{"formula": "Si nitride Si-N bond cleavage by OH⁻ (Si(OH)₃-NHSiH₃ cluster, aqueous phase)", "case": "no explicit water beyond the model, etchant concentration 1 mol·L⁻¹, associative mechanism", "xc": "ωB97M-V/SMD//B3LYP-D4", "remark": "this method missed its lab check; the change with temperature is unreliable; with so few waters the barrier may be far off; ωB97M-V's Si-N barriers are far below those from measured etch rates", "ΔG‡ at 80 °C (maximum rise in G from the reactants or any prior minimum) [kJ mol⁻¹]": 71.7, "decadic logarithm of the Eyring–Polanyi rate per bond in s⁻¹ at 80 °C with etchant at 1 mol dm⁻³": 2.3}
{"formula": "ZrN (zirconium(III) nitride)", "sg": "Fm-3m", "case": "randomly distributed substitutional S on N sites, 24% of N sites, equivalent to 12.0 per 100 total lattice sites, no thermal vibrations, isotropic average", "xc": "PBEsol + Kubo-Greenwood", "residual (zero-temperature) resistivity [uOhm cm]": 46.7, "residual resistivity per unit defect concentration [μΩ cm per % of sites]": 3.9}